1. monoclinic CaInTaO5 (C2/c): r2SCAN shifted to the HSE06 gap refractive index at 589 nm (nearly perpendicular to the bc plane) 1.92, refractive index at 589 nm (along b) 1.95, refractive index at 589 nm (at 3° from c) 1.96
2. CaZnAsCl (R-3m): r2SCAN+rVV10 shifted to the HSE06 gap refractive index at 589 nm (across c) 2.90, refractive index at 589 nm (along c) 2.64
3. monoclinic Rb2Mn2C12O12·2H2O (P2_1/c): r2SCAN+rVV10 shifted to the HSE06 gap refractive index at 589 nm (along b) 1.76, refractive index at 589 nm (at 10° from c) 1.79, refractive index at 589 nm (nearly perpendicular to the bc plane) 1.83
4. HgSH (P21/c): r2SCAN+rVV10 shifted to the HSE06 gap refractive index at 589 nm (along b) 2.44, refractive index at 589 nm (at 53° from c) 2.45, refractive index at 589 nm (at 27° from a) 3.31
5. tetragonal Rb2PdF4 (P4/mmm): r2SCAN shifted to the HSE06 gap refractive index at 589 nm (across c) 1.53, refractive index at 589 nm (along c) 1.50
6. monoclinic Co(OH)2 (C2/m): r2SCAN+U+rVV10 shifted to the HSE06 gap refractive index at 589 nm (at 23° from a) 1.75, refractive index at 589 nm (along b) 1.77, refractive index at 589 nm (at 46° from c) 1.77
7. monoclinic Tl2MoBr4Cl2 (C2/m): r2SCAN+U+rVV10 shifted to the HSE06 gap refractive index at 589 nm (along b) 2.28, refractive index at 589 nm (at 9° from c) 2.61, refractive index at 589 nm (nearly perpendicular to the bc plane) 2.51
8. monoclinic NdTm3S6 (P2_1/m): r2SCAN shifted to the HSE06 gap refractive index at 589 nm (at 9° from a) 2.64, refractive index at 589 nm (along b) 2.67, refractive index at 589 nm (nearly perpendicular to the ab plane) 2.68
9. tetragonal LaTeCl (P4/nmm): r2SCAN shifted to the HSE06 gap + SOC refractive index at 589 nm (across c) 3.24, refractive index at 589 nm (along c) 2.89
10. monoclinic C7H16NPSi (P2_1/m): r2SCAN+rVV10 shifted to the HSE06 gap refractive index at 589 nm (along b) 1.61, refractive index at 589 nm (at 31° from c) 1.63, refractive index at 589 nm (at 53° from a) 1.95
11. rhombohedral Rb3(B12H12)Cl (R-3m): r2SCAN shifted to the HSE06 gap refractive index at 589 nm (across c) 1.77, refractive index at 589 nm (along c) 1.76
12. triclinic C13H12Cl2N4OPb (P-1): r2SCAN+rVV10 shifted to the HSE06 gap refractive index at 589 nm (at 42° from b) 1.69, refractive index at 589 nm (at 20° from a) 2.00, refractive index at 589 nm (at 36° from c) 2.23
13. monoclinic Al2TeSeCl2 (Cm): r2SCAN+rVV10 shifted to the HSE06 gap refractive index at 589 nm (at 14° from c) 2.05, refractive index at 589 nm (at 40° from a) 2.15, refractive index at 589 nm (along b) 2.26
14. BaCo(SeO3)2 (C2/c): r2SCAN+U shifted to the HSE06 gap refractive index at 589 nm (at 45° from a) 1.78, refractive index at 589 nm (at 40° from c) 1.91, refractive index at 589 nm (along b) 1.92
15. SrPu2S4 (Cmcm): r2SCAN+rVV10 shifted to the HSE06 gap refractive index at 589 nm (along a) 1.98, refractive index at 589 nm (along b) 2.61, refractive index at 589 nm (along c) 2.48
16. rhombohedral NaTlSn2F6 (R3): r2SCAN+rVV10 shifted to the HSE06 gap refractive index at 589 nm (across c) 1.79, refractive index at 589 nm (along c) 1.80